r²SCAN+rVV10 gives one Ne atom in Al3O3N (amorphous) (lowest-energy site in one cell, centered 2.51 Å from the nearest atom of the pristine glass, shortest contact Ne–O 2.61 Å) (remark: not checked against measurements; a learned potential made the glass) a dissolution energy (referenced to the free gas, negative if favorable) of 0.10 eV and a zero-point correction to the dissolution energy of 0.03 eV.
DFT (r2SCAN) gives the bound N–vacancy pair, with the vacancy on the Ti site, in hexagonal TiB2 (titanium boride) (P6/mmm) (N adjacent to 2 B, relative to the defect-free crystal and gas-phase N2, pure Ti as reservoir for the removed Ti) (remark: not checked against measurements) a solution energy without ZPE correction of 7.99 eV and an E_sol (with ZPE) of 8.00 eV.
optB86b-vdW on r²SCAN geometries predicts that substitutional La (La_Hf) in hexagonal Hf (P6_3/mmc) (remark: not checked against measurements) has a solution energy of La relative to bulk La of 1.02 eV.
DD-PBE0 on r²SCAN geometries gives an extra Bi atom in hydrogenated amorphous silicon nitride (SiN:H) with 20% H (charge +1, Fermi level at mid-gap, mean over cells' lowest sites) (remark: not checked against measurements; the glass is a bond-switching model; the guest binds to a flaw of the glass in some cells) an E_sol vs. isolated Bi atom of 0.32 eV.
r²SCAN on r²SCAN+rVV10 geometries predicts that one NH3 molecule in GeSe2 (amorphous) (lowest-energy site in one cell, centered 2.79 Å from the nearest atom of the pristine glass, shortest contact N–Ge 1.99 Å) (remark: not checked against measurements; a learned potential made the glass; bonds of the glass change) has a dissolution energy (referenced to the free gas, negative if favorable) of -0.85 eV.
DFT (r2SCAN) gives Pt incorporated on the C sublattice (Pt_C) in hexagonal WC (tungsten carbide) (P-6m2) (remark: not checked against measurements) a solution energy of Pt relative to bulk Pt and diamond of 8.21 eV.
DFT (r2SCAN) gives Sb on Ru's site in RuSi (Pm-3m) (remark: not checked against measurements; may not be converged with the cell's size) a heat of solution of antimony (references: bulk Sb and bulk Ru) of 7.27 eV.
RPBE on r²SCAN geometries predicts that Cu incorporated on the Ni sublattice (Cu_Ni) in trigonal intermetallic Ni2Al3 (P-3m1) (remark: not checked against measurements) has a heat of solution of copper (references: bulk Cu and bulk Ni) of 0.81 eV.
optB86b-vdW on r²SCAN geometries predicts that Au incorporated on the Al sublattice (Au_Al) in hexagonal V2AlC (vanadium aluminum carbide) (P6_3/mmc) (remark: not checked against measurements) has a heat of solution of gold (references: bulk Au and bulk Al) of 0.40 eV.
RPBE on r²SCAN geometries predicts that Si incorporated on the Os sublattice (Si_Os) in cubic intermetallic OsAl (Pm-3m) (Δμi ≤ 0 and vacancy E_f ≥ 0 as the only bounds on the rich limits, no limits from other compounds) (remark: not checked against measurements) has a solution energy of Si under Os-rich conditions, relative to bulk Si of 0.70 eV and a solution energy of Si under Al-rich conditions, relative to bulk Si of -0.02 eV.
PBEsol on rescaled r²SCAN geometries predicts that S trapped at a vacancy of Si in MoSi2 (I4/mmm) (S next to 5 Mo and 9 Si, including the vacancy's formation, S taken from H2S with release of H2, removed Si referred to the pure element) (remark: not checked against measurements; vacancy energies converge slowly with the cell's size in this crystal) has a solution energy without ZPE correction of 1.59 eV and a solution energy including r2SCAN zero-point energy of 1.51 eV.
HSE06 on r²SCAN geometries gives Ag interstitial in hydrogenated amorphous silicon carbonitride (a-SiCN:H, 39 at.% H) (charge +1, Fermi level at the gap centre, ⟨lowest-energy site⟩ averaged over the simulation cells) (remark: not checked against measurements; the glass is a bond-switching model; the glass settled further in some cells) an E_sol vs. isolated Ag atom of -0.40 eV.